A Hf monovacancy in cubic Hf3N4 [I-43d] (chemical potential limit: equilibrium with host decomposition phases) was studied in r2SCAN with HSE06 band edges, where its ΔE_f(q = +2) with the Fermi energy at the VBM equals 4.53 eV, its ΔE_f(q = +1) with the Fermi energy at the VBM equals 5.18 eV, its ΔE_f(q = 0) with the Fermi energy at the VBM equals 6.04 eV and its ΔE_f(q = -4) with the Fermi energy at the VBM equals 6.45 eV. Within r2SCAN, the (101) surface of CeRu2Si2 [I4/mmm] (ending in Si over Ru) is found to have a surface energy per unit area of 2.23 J/m^2. The (12-1) surface of LiYSiO4 [P21/c] (ending in Li over O, O, 2 O, 2 O, O, O and LiY2Si2) was studied in r2SCAN, where its surface energy per unit area equals 0.95 J/m^2. Ti vacancy in SrTiO3 [R-3c] was studied in r2SCAN with HSE06 band edges (remark: further charges may be stable; By its imaginary polar vibration the perfect crystal would distort at 0 K, and these numbers are for the undistorted form), where its luminescence band width at 300 K for capture of an electron by the defect with charge +1 equals 0.79 eV. A complex of Al substituting for Zr and F in an interstitial position in m-ZrO2 was studied in r2SCAN (remark: Al_Zr–F_i can rearrange into a lower defect), where its metastable ε(2−/1−) − E_v equals 1.07 eV. Within r2SCAN with HSE06 band edges, Cu in an interstitial position in IrF3 [R-3c] (at the allowed chemical potentials that minimize its formation energy) is found to have a ΔE_f(q = +1) with the Fermi energy at the VBM of 3.03 eV, a ΔE_f(q = 0) with the Fermi energy at the VBM of 4.95 eV and a ΔE_f(q = -1) with the Fermi energy at the VBM of 7.20 eV. the ZnTiN2(100) surface [Pna21] (top layer ZnTiN2, then ZnTiN2) was studied in r2SCAN, where its surface energy per unit area equals 1.73 J/m^2. Within HSE06, a chemically disordered alloy of MgxZn1−xV2O6 (x = 0.357) [C2/m] is found to have a bandgap calculated with spin–orbit coupling (SOC) of 3.92 eV, a calculated minimum vertical gap between the valence and conduction bands of 3.96 eV and a calculated band-gap bowing of 0.11 eV.